Simulation summary

According to transition-state theory on rev-vdW-DF2//r2SCAN+rVV10 (no better than guessing on published processes), the initial uptake of WCl5 after the inhibitor aniline (100 Pa; a full layer wherever it stays) on bare TiN(100) vs. amorphous SiO2 (4.1 OH nm⁻²) (at 10 Pa precursor) (remark: this method missed its lab check on sticking probabilities; first steps on ideal surfaces, not a film's selectivity; one patch of a glass that a learned potential made; the limits are for a further step that takes 1 s or no time; the slab has a lower form; this approach missed its lab check on selectivity; uptake on TiN(100) is rough) has a lower bound on log₁₀(r_TiN(100)/r_SiO2) at 250 °C of -18.0, a lower bound on log₁₀(r_TiN(100)/r_SiO2) at 400 °C of -17.2, a lower bound on log₁₀(r_TiN(100)/r_SiO2) at 550 °C of -16.8, an upper limit of log10 of the uptake rate on TiN(100) over that on SiO2 at 250 °C of 1.3, an upper limit of log10 of the uptake rate on TiN(100) over that on SiO2 at 400 °C of 2.0 and an upper limit of log10 of the uptake rate on TiN(100) over that on SiO2 at 550 °C of 2.2.